Ti₂TaGe₂(100) slab (No. 127), 10.2-Å-thick slab | r2SCAN+D3(BJ)-ATM | density of states within about 0.2 eV of the Fermi level 0.774 states/eV per atom
Mo2Ni (I4/mcm) | LDA | density of states within about 0.2 eV of the Fermi level 1.060 states/eV per atom
Ti2CSb (R-3m), (11-20) surface, 9.6 Å film | LDA (VWN) | density of states within about 0.2 eV of the Fermi level 0.736 states/eV per atom
TiPd4Al3 (R-3m) | WC | density of states within about 0.2 eV of the Fermi level 0.526 states/eV per atom